{"formula": "Pb5S4Te", "sg": "R-3m", "case": "-1% biaxial strain in the (11-20) plane", "xc": "PET-OMat-S (machine-learned potential)", "remark": "without LO-TO splitting", "top zone-centre optical mode [1/cm]": 222}
{"formula": "monoclinic ordered CrIn0.5Ga0.5O3", "sg": "Pm", "xc": "DFT-PBEsol", "mean density of states in a window of roughly ±0.2 eV centred on E_F [states/eV per atom]": 0.112, "spin polarization near the Fermi level [%]": 88.65, "polycrystalline shear modulus in the Voigt-Reuss-Hill approximation [GPa]": 59.73, "isotropic Young's modulus in the Voigt–Reuss–Hill (VRH) scheme [GPa]": 161.1, "maximum atom-resolved spin moment [μB]": 2.527, "ν (Hill average)": 0.348}
{"formula": "monoclinic In4N2PSb", "sg": "Cm", "xc": "DFT-r2SCAN", "formation energy per atom [eV/atom]": 0.1}
{"formula": "hexagonal YMo2B6", "sg": "P6/mmm", "xc": "MACE-MPA-0 (machine-learned potential)", "elastic stiffness constant C44 [GPa]": 165.8, "ν (Hill average)": 0.212, "speed of sound (longitudinal, polycrystalline) [km s⁻¹]": 8.293, "isotropic aggregate V_S [km s⁻¹]": 5.016, "Debye temperature derived from elastic moduli [K]": 773.7}
{"formula": "orthorhombic NbWAu2", "sg": "Pmmm", "xc": "SCAN", "remark": "doubtful: it includes the strain energy of another functional's geometry", "formation energy per atom [eV/atom]": 0.1}
{"formula": "inverse Heusler Co2NiGa", "xc": "DFT-r2SCAN", "lowest optical phonon frequency at Γ (imaginary shown as negative) [1/cm]": 184.9}
{"formula": "TiNiGe", "sg": "Pnma", "case": "+0.75% biaxial strain in the (001) plane", "xc": "HISS", "E(ε) − E(0) [meV/atom]": 1.297, "average of the two in-plane principal stresses (tension taken as positive) [GPa]": 2.231}
{"formula": "hexagonal VCuNi", "sg": "P-6m2", "xc": "DFT-r2SCAN", "density [g cm⁻³]": 8.207, "avg. NN distance r_NN [Å]": 2.381, "unit-cell parameter a [Å]": 4.077, "unit-cell edge length c [Å]": 2.434, "Cu-site bond length averaged over the 14 nearest neighbours [Å]": 2.619}